Relaxed structures from a DFT study of Ni on In's site at the In core of the 90° Shockley partial in InP (F-43m)

They can include metastable forms and reference structures, such as a clean host or a free molecule. Learned potentials proposed many of the starting structures, and made any amorphous part.

The defect in the dipole's cell (In287NiP288, charge -1, net moment 2 μB), relaxed in r2SCAN:
576
Lattice="20.4103 -20.5032 0.021 22.9027 20.5032 -0.0398 0 0 16.707" pbc="T T T"
P 11.417 -10.664 0.022
P 21.137 -7.261 0.002
P 28.303 -7.27 0
In 8.956 -6.353 0.015
In 23.547 -6.398 0
In 30.706 -6.447 0.021
P 30.782 -3.875 0.009
P 37.692 -3.939 -0.002
P 8.86 -3.799 0.013
P 23.695 -3.836 -0.003
In 3.966 -2.975 0.004
In 18.927 -2.975 -0.004
In 8.211 0.419 0.027
P 36.877 2.935 -0.007
P 22.053 2.992 -0.015
In 17.274 3.881 0
In 24.47 3.864 -0.014
P 17.424 6.429 0.001
P 24.593 6.42 -0.006
P 31.882 6.362 0.039
In 19.806 7.27 -0.007
In 27.012 7.266 0
In 34.305 7.256 -0.007
P 19.833 9.824 0.003
P 27.052 9.828 -0.006
In 15.034 10.601 0.024
In 22.226 10.688 -0.011
In 29.471 10.69 0.007
P 22.18 13.247 -0.016
P 29.444 13.253 -0.015
In 17.387 14.012 -0.006
In 24.584 14.104 -0.022
In 19.636 17.488 -0.033
P 3.542 -0.437 0.057
In 31.863 3.782 0.113
P 15.004 13.156 0.085
In 14.543 0.698 0.174
In 33.184 -3.096 0.287
P 33.932 -0.621 0.901
In 12.071 0.612 1.472
P 36.005 -0.634 1.743
P 12.755 -3.706 1.925
In 12.675 -6.282 2.028
In 15.278 -2.893 2.049
P 30.051 -0.502 2.006
In 25.383 0.447 1.991
In 40.85 0.448 2.036
P 11.428 3.051 2.003
In 6.797 3.891 2
In 13.804 3.932 2.036
In 9.082 7.266 2.009
In 23.225 17.511 2.048
P 22.844 20.058 2.042
P 17.626 -17.506 2.087
In 20.04 -16.647 2.09
P 19.913 -14.092 2.09
P 27.092 -14.064 2.057
In 15.03 -13.262 2.097
In 22.323 -13.241 2.086
P 15.036 -10.682 2.092
P 22.286 -10.683 2.086
P 29.452 -10.69 2.069
In 31.871 -9.937 2.066
In 10.215 -9.755 2.115
In 17.464 -9.816 2.093
In 24.687 -9.822 2.086
P 31.849 -7.388 2.085
P 24.72 -7.266 2.086
P 10.233 -7.17 2.102
P 17.516 -7.249 2.097
In 19.944 -6.399 2.092
In 27.121 -6.425 2.083
P 27.227 -3.865 2.076
P 5.226 -3.812 2.104
P 20.098 -3.839 2.096
In 36.513 -3.149 2.101
In 22.521 -2.964 2.08
In 29.624 -3.046 2.093
In 7.651 -2.905 2.137
P 15.893 -0.406 2.093
P 22.944 -0.424 2.057
In 4.795 0.434 2.123
In 18.272 0.429 2.111
P 4.419 2.982 2.057
P 18.477 2.984 2.073
P 25.7 2.994 2.061
In 35.543 3.723 2.08
In 28.155 3.824 2.073
In 20.869 3.852 2.076
P 35.507 6.32 2.068
P 20.995 6.409 2.083
P 28.24 6.392 2.082
P 13.834 6.471 2.078
In 16.235 7.25 2.088
In 30.673 7.243 2.131
In 23.393 7.277 2.084
P 16.241 9.801 2.114
P 23.432 9.838 2.081
P 30.705 9.824 2.095
In 18.628 10.654 2.093
In 25.842 10.698 2.081
P 18.584 13.21 2.094
P 25.812 13.261 2.071
In 20.968 14.082 2.076
In 28.229 14.132 2.076
P 20.838 16.64 2.057
In 34.224 -6.555 2.218
P 7.247 -0.368 2.243
P 33.031 2.884 2.251
P 34.166 -4.012 2.407
In 32.352 0.413 2.65
P 12.327 -0.414 3.86
In 28.829 0.424 4.04
In 37.087 0.426 3.991
In 11.651 -2.874 4.088
P 26.444 -0.438 4.131
P 39.567 -0.437 4.055
In 1.14 0.435 4.147
P 14.919 2.976 4.129
P 36.85 2.97 4.149
P 7.876 3.106 4.134
In 39.292 3.841 4.129
In 10.269 3.941 4.092
P 10.254 6.484 4.115
P 24.439 16.65 4.141
In 19.638 17.524 4.133
P 21.238 -17.516 4.174
In 23.644 -16.661 4.169
P 16.276 -14.102 4.179
P 23.511 -14.107 4.173
In 25.91 -13.257 4.161
In 18.699 -13.242 4.177
P 11.42 -10.675 4.194
P 18.675 -10.681 4.177
P 25.857 -10.702 4.169
In 28.257 -9.88 4.161
In 13.834 -9.759 4.171
In 21.092 -9.829 4.175
P 21.139 -7.269 4.175
P 28.25 -7.335 4.171
P 13.861 -7.176 4.15
In 30.666 -6.61 4.178
In 23.545 -6.401 4.172
In 16.31 -6.349 4.18
In 9.032 -6.228 4.193
P 30.644 -4.081 4.163
P 37.704 -3.907 4.204
P 16.428 -3.786 4.182
P 23.685 -3.844 4.168
P 9.068 -3.625 4.198
In 3.942 -2.986 4.182
In 18.897 -2.959 4.179
In 26.09 -2.986 4.163
P 3.543 -0.443 4.168
P 19.362 -0.431 4.237
In 14.725 0.409 4.193
In 21.788 0.44 4.178
P 29.351 2.946 4.185
P 22.072 2.992 4.161
In 17.305 3.826 4.168
In 24.49 3.857 4.154
P 17.403 6.387 4.181
P 24.611 6.42 4.164
P 31.877 6.353 4.243
In 19.794 7.244 4.173
In 34.308 7.241 4.164
In 12.655 7.282 4.16
In 27.029 7.281 4.166
P 12.639 9.825 4.173
P 19.825 9.803 4.177
P 27.078 9.851 4.164
In 15.049 10.604 4.209
In 22.218 10.675 4.171
In 29.5 10.737 4.175
P 22.174 13.234 4.163
P 29.51 13.318 4.158
In 17.392 14.038 4.188
In 24.576 14.094 4.157
In 31.845 3.773 4.333
P 15.026 13.148 4.264
In 8.37 0.59 4.376
In 32.928 -3.133 4.486
P 32.254 -0.641 5.127
In 10.853 0.594 5.653
P 30.176 -0.639 5.949
P 36.123 -0.503 6.137
In 40.824 0.434 6.146
In 29.588 -3.137 6.239
In 25.354 0.462 6.249
P 11.425 3.045 6.165
In 6.757 3.887 6.249
In 13.817 3.858 6.228
In 28.117 3.854 6.247
P 13.829 6.415 6.236
In 9.068 7.274 6.215
P 25.803 13.244 6.243
In 20.97 14.092 6.248
In 28.217 14.11 6.24
P 20.835 16.653 6.225
In 23.224 17.524 6.226
P 22.855 20.076 6.193
P 17.606 -17.515 6.26
In 20.029 -16.66 6.263
P 19.905 -14.101 6.267
P 27.081 -14.066 6.269
In 22.317 -13.252 6.264
In 15.072 -13.217 6.268
P 15.052 -10.65 6.256
P 22.279 -10.692 6.265
P 29.448 -10.68 6.258
In 31.854 -9.884 6.287
In 10.216 -9.76 6.281
In 17.478 -9.802 6.264
In 24.681 -9.832 6.256
P 24.708 -7.276 6.262
P 31.844 -7.341 6.298
P 10.231 -7.175 6.279
P 17.525 -7.241 6.258
In 27.113 -6.455 6.263
In 19.952 -6.398 6.263
In 12.673 -6.291 6.264
P 27.192 -3.899 6.261
P 5.204 -3.841 6.262
P 20.102 -3.843 6.259
P 12.744 -3.711 6.271
In 36.506 -3.053 6.276
In 22.525 -2.972 6.26
In 7.617 -2.914 6.265
In 15.251 -2.904 6.302
P 6.996 -0.429 6.313
P 22.949 -0.433 6.267
In 4.629 0.426 6.294
In 18.12 0.435 6.313
P 4.381 2.983 6.252
P 18.48 2.979 6.264
P 25.676 3.007 6.258
In 20.882 3.839 6.254
In 35.637 3.845 6.279
P 20.996 6.401 6.26
P 28.228 6.415 6.263
P 35.556 6.406 6.254
In 16.225 7.236 6.271
In 23.396 7.266 6.253
In 30.659 7.268 6.307
P 16.239 9.79 6.297
P 23.432 9.827 6.256
P 30.7 9.842 6.27
In 18.629 10.641 6.266
In 25.841 10.683 6.253
P 18.593 13.196 6.266
In 34.236 -6.538 6.367
P 15.663 -0.372 6.418
P 33.216 2.939 6.432
P 34.191 -3.991 6.485
In 33.843 0.461 6.822
P 10.575 -0.431 8.027
In 29.127 0.432 8.192
In 37.36 0.403 8.17
In 25.899 -13.203 8.344
P 25.874 -10.652 8.348
In 28.282 -9.825 8.347
P 13.894 -7.222 8.331
P 23.695 -3.836 8.349
In 26.102 -2.962 8.343
In 11.274 -2.894 8.262
P 39.747 -0.454 8.279
P 26.641 -0.432 8.262
In 21.759 0.445 8.336
P 36.879 2.937 8.346
P 7.928 2.984 8.316
P 29.386 2.975 8.312
P 14.992 3.108 8.338
In 10.29 3.895 8.267
In 24.469 3.864 8.348
In 39.296 3.855 8.323
P 10.25 6.443 8.296
In 12.655 7.242 8.329
In 34.305 7.256 8.346
P 12.645 9.787 8.338
P 27.051 9.827 8.349
In 22.232 10.691 8.345
P 22.183 13.251 8.339
P 29.44 13.251 8.339
In 24.587 14.107 8.332
P 24.457 16.664 8.314
In 19.638 17.492 8.322
P 21.224 -17.519 8.357
In 23.627 -16.659 8.364
P 16.281 -14.089 8.36
P 23.513 -14.099 8.355
In 18.703 -13.234 8.358
P 11.417 -10.664 8.375
P 18.674 -10.672 8.356
In 13.843 -9.791 8.353
In 21.093 -9.822 8.354
P 21.137 -7.261 8.355
P 28.304 -7.268 8.355
In 8.951 -6.358 8.371
In 16.333 -6.376 8.356
In 23.548 -6.399 8.352
In 30.708 -6.448 8.383
P 30.783 -3.877 8.365
P 37.693 -3.933 8.352
P 8.853 -3.805 8.37
P 16.477 -3.822 8.361
In 3.967 -2.973 8.36
In 18.925 -2.977 8.356
P 3.543 -0.435 8.423
P 19.357 -0.445 8.356
In 1.117 0.429 8.357
In 8.188 0.411 8.39
P 22.05 2.994 8.359
In 17.365 3.894 8.359
P 17.435 6.44 8.36
P 24.593 6.42 8.35
P 31.881 6.361 8.392
In 19.822 7.277 8.351
In 27.012 7.266 8.355
P 19.839 9.83 8.358
In 15.039 10.616 8.387
In 29.47 10.688 8.361
P 15.005 13.169 8.441
In 17.389 14.019 8.35
In 14.538 0.598 8.546
In 31.862 3.781 8.466
In 33.185 -3.096 8.642
P 33.932 -0.621 9.255
In 12.049 0.607 9.82
P 36.006 -0.633 10.096
P 12.752 -3.703 10.29
In 25.383 0.446 10.346
P 17.626 -17.506 10.442
In 20.04 -16.647 10.447
P 19.913 -14.092 10.444
P 27.086 -14.056 10.416
In 22.324 -13.242 10.443
P 15.036 -10.682 10.446
P 22.286 -10.684 10.44
P 29.45 -10.685 10.43
In 17.464 -9.816 10.447
In 24.688 -9.823 10.441
P 24.721 -7.266 10.439
In 19.945 -6.4 10.446
In 27.122 -6.426 10.439
In 12.674 -6.28 10.385
P 27.227 -3.865 10.43
In 22.522 -2.965 10.434
In 29.624 -3.046 10.449
In 15.273 -2.885 10.429
P 30.052 -0.502 10.36
P 22.945 -0.425 10.415
In 40.85 0.448 10.392
P 4.409 2.981 10.426
P 11.416 3.046 10.351
P 25.699 2.994 10.42
In 35.544 3.723 10.433
In 28.154 3.824 10.428
In 6.779 3.901 10.393
In 13.79 3.928 10.421
P 35.507 6.32 10.422
P 20.993 6.409 10.445
P 28.24 6.392 10.436
P 13.83 6.468 10.432
In 9.076 7.273 10.388
In 23.391 7.276 10.441
P 23.432 9.838 10.438
P 30.705 9.824 10.449
In 18.627 10.653 10.448
In 25.841 10.699 10.436
P 18.584 13.209 10.448
P 25.812 13.261 10.425
In 20.968 14.082 10.43
In 28.229 14.134 10.43
P 20.838 16.64 10.411
In 23.225 17.511 10.402
P 22.843 20.058 10.399
In 15.031 -13.262 10.45
In 31.871 -9.935 10.461
In 10.215 -9.756 10.469
P 31.848 -7.387 10.453
P 10.233 -7.171 10.456
P 17.517 -7.25 10.454
P 5.227 -3.809 10.459
P 20.099 -3.84 10.453
In 36.514 -3.149 10.456
In 7.652 -2.899 10.498
P 15.882 -0.396 10.501
In 4.805 0.435 10.489
In 18.262 0.439 10.469
P 18.455 2.994 10.475
In 20.854 3.852 10.455
In 16.231 7.248 10.453
In 30.673 7.242 10.485
P 16.24 9.8 10.47
In 34.224 -6.555 10.579
P 7.264 -0.359 10.625
P 33.032 2.884 10.604
P 34.166 -4.012 10.763
In 32.353 0.413 11.004
P 12.315 -0.401 12.212
In 37.085 0.425 12.345
P 39.564 -0.44 12.409
In 28.83 0.425 12.392
P 21.235 -17.518 12.533
In 23.641 -16.661 12.536
P 16.276 -14.103 12.532
P 23.51 -14.106 12.531
In 25.909 -13.254 12.525
In 18.699 -13.244 12.531
P 11.421 -10.675 12.548
P 18.676 -10.683 12.53
P 25.855 -10.7 12.526
In 28.256 -9.88 12.524
In 13.835 -9.758 12.525
In 21.092 -9.83 12.529
P 21.14 -7.271 12.528
P 28.249 -7.335 12.528
P 13.861 -7.175 12.505
In 30.665 -6.607 12.542
In 23.545 -6.402 12.525
In 16.311 -6.348 12.537
In 9.032 -6.229 12.547
P 30.643 -4.079 12.52
P 16.43 -3.786 12.547
P 23.687 -3.846 12.521
In 3.941 -2.986 12.538
In 18.898 -2.955 12.534
In 26.091 -2.987 12.516
In 11.644 -2.857 12.45
P 3.545 -0.444 12.526
P 26.446 -0.439 12.485
In 1.141 0.434 12.504
In 21.781 0.438 12.534
P 29.353 2.947 12.538
P 22.066 2.99 12.527
P 36.849 2.97 12.502
P 7.92 3.134 12.498
In 17.18 3.82 12.546
In 39.29 3.84 12.483
In 10.34 3.932 12.506
In 24.484 3.856 12.511
P 17.388 6.38 12.541
P 24.609 6.419 12.52
P 10.27 6.479 12.469
In 19.775 7.237 12.531
In 34.308 7.241 12.517
In 27.027 7.28 12.52
P 12.65 9.766 12.541
P 19.819 9.796 12.532
P 27.077 9.85 12.518
In 22.211 10.671 12.526
In 29.499 10.736 12.528
P 22.171 13.231 12.518
P 29.51 13.317 12.512
In 17.389 14.03 12.544
In 24.573 14.093 12.511
P 24.438 16.649 12.495
In 19.636 17.521 12.487
P 37.702 -3.913 12.558
P 9.068 -3.627 12.553
P 19.355 -0.427 12.594
In 14.687 0.518 12.566
P 14.746 3.09 12.613
P 31.878 6.353 12.597
In 12.699 7.202 12.587
In 15.043 10.589 12.573
P 15.024 13.135 12.62
In 31.846 3.773 12.686
In 32.928 -3.133 12.842
In 8.414 0.623 12.756
P 32.254 -0.641 13.481
In 10.93 0.718 14.027
P 30.176 -0.636 14.303
P 36.122 -0.506 14.49
In 40.82 0.431 14.499
P 11.706 3.132 14.489
P 22.85 20.071 14.544
P 17.602 -17.518 14.614
In 20.024 -16.661 14.618
P 19.903 -14.102 14.622
P 27.09 -14.064 14.625
In 22.315 -13.252 14.62
In 15.072 -13.218 14.621
P 15.052 -10.651 14.609
P 22.277 -10.692 14.62
P 29.453 -10.688 14.612
In 31.866 -9.905 14.641
In 10.217 -9.759 14.635
In 17.479 -9.806 14.616
In 24.679 -9.832 14.611
P 24.707 -7.276 14.616
P 10.233 -7.174 14.632
P 17.528 -7.247 14.61
In 27.11 -6.454 14.618
In 19.954 -6.399 14.615
In 12.674 -6.286 14.617
P 27.191 -3.898 14.615
P 5.205 -3.841 14.616
P 20.105 -3.845 14.61
P 12.745 -3.705 14.623
In 29.585 -3.133 14.593
In 36.505 -3.057 14.629
In 22.527 -2.974 14.612
In 7.619 -2.913 14.616
P 22.952 -0.436 14.617
In 4.646 0.427 14.644
In 25.355 0.461 14.601
P 4.4 2.985 14.608
P 18.435 2.989 14.616
P 25.681 3.005 14.608
Ni 13.897 3.809 14.595
In 20.842 3.836 14.605
In 35.636 3.845 14.632
In 6.78 3.888 14.608
In 28.12 3.855 14.599
P 13.826 6.112 14.583
P 20.987 6.397 14.613
P 28.229 6.415 14.616
P 35.556 6.406 14.607
In 16.138 7.161 14.628
In 9.085 7.262 14.57
In 23.388 7.262 14.606
P 23.429 9.824 14.609
P 30.701 9.843 14.624
In 18.604 10.611 14.62
In 25.839 10.682 14.606
P 18.583 13.174 14.62
P 25.803 13.243 14.597
In 20.96 14.08 14.602
In 28.218 14.11 14.594
P 20.83 16.644 14.579
In 23.219 17.518 14.58
P 31.847 -7.357 14.653
In 34.235 -6.543 14.721
In 15.245 -2.875 14.652
P 7.017 -0.425 14.661
In 18.1 0.447 14.663
In 30.66 7.269 14.66
P 16.218 9.734 14.651
P 34.19 -3.995 14.839
P 15.638 -0.342 14.767
P 33.217 2.939 14.785
In 33.843 0.461 15.176
P 10.601 -0.406 16.37
In 29.127 0.433 16.546
In 37.359 0.401 16.523
In 10.403 3.873 16.542
In 11.278 -2.874 16.608
P 39.745 -0.457 16.632
P 26.642 -0.432 16.615
P 14.867 3.221 16.571
P 10.272 6.425 16.644
In 12.704 7.16 16.607
P 21.225 -17.521 16.708
In 23.627 -16.66 16.71
P 16.279 -14.09 16.714
P 23.514 -14.099 16.707
In 18.702 -13.234 16.712
In 25.902 -13.204 16.695
P 18.674 -10.673 16.71
P 25.874 -10.653 16.701
In 13.843 -9.791 16.705
In 21.091 -9.821 16.708
In 28.283 -9.828 16.694
P 13.895 -7.222 16.681
In 16.334 -6.378 16.702
P 16.481 -3.826 16.694
In 26.101 -2.961 16.697
P 19.356 -0.445 16.697
In 1.116 0.427 16.704
In 21.757 0.443 16.683
P 8.003 2.993 16.65
P 29.387 2.976 16.665
In 39.293 3.854 16.676
P 12.658 9.728 16.676
P 24.456 16.662 16.667
